{"compound": "In-Zn-O in the amorphous phase (In:Zn at. ratio 1:2)", "system": "O atom (neighbours In at 2.05 Å (which has 5 O), Zn at 2.07 Å (5 O), In at 2.07 Å (6 O), Zn at 2.31 Å (4 O); 2.65 Å from the defect) at interstitial H (charge -1; as H on metal; nearest metals Zn at 1.7 Å, Zn at 1.8 Å, In at 2.9 Å, Zn at 3.0 Å and Zn at 3.2 Å)", "method": "HSE06 on r²SCAN geometries", "remark": "such values missed their lab check; a learned potential made the glass; usually not the lowest form at this charge", "C_Q(¹⁷O) [MHz]": -2.68, "EFG tensor asymmetry": 0.63}